DFT results

crystal & functional & remark & ΔE$_{seg}$ (reference: most stable solute site in bulk Mo, negative = segregation favored) [eV] \\
\hline
Cl diffusion along the Σ = 5 symmetrical [001] tilt boundary on the (210) plane in body-centred cubic Mo & DFT (r2SCAN) & this method missed its lab check; may depend on the cell's width & -2.73 \\